bare Cu(111) versus methylated amorphous SiO2 (a model of SiOCH), with 2.8 Si-CH3 and 1.4 OH per nm², initial uptake of pentakis(dimethylamido)tantalum after the inhibitor butanethiol (100 Pa; a full layer wherever it stays), precursor at 10 Pa by transition-state theory on r2SCAN+rVV10 (no better than guessing on published processes) (remark: this method missed its lab check on sticking probabilities; first steps on ideal surfaces, not a film's selectivity; one patch of a glass that a learned potential made; the limits are for a further step that takes 1 s or no time; the slab may have a lower form; this approach missed its lab check on selectivity; uptake on Cu(111) is rough) => lower bound on log10 of the ratio of uptake rates, Cu(111) to SiOCH, at 150 °C -48.2, lower bound on log10 of the ratio of uptake rates, Cu(111) to SiOCH, at 250 °C -42.6, upper estimate of log10 of the uptake rate on Cu(111) relative to SiOCH at 150 °C -40.6, upper estimate of log10 of the uptake rate on Cu(111) relative to SiOCH at 250 °C -33.9